layered perovskite Sr$_2$MoO$_4$ in I4/mmm, +2% uniaxial strain along [001], other dimensions held / r2SCAN / mean distance to the nearest neighbour 2.159 Å / shortest distance from Mo to its first shell of neighbours 1.949 Å / longest distance from Mo to its first shell of neighbours 2.142 Å
ZnGaAlS4 in I-4 / PBEsol / electron effective mass 0.25 electron masses
TiVIr$_6$ in P$\bar{6}$m2, at 5 GPa / HSEsol / calculated band gap 0.00 eV
WIrCu4 in F-43m / mBEEF / formation energy 0.16 eV per atom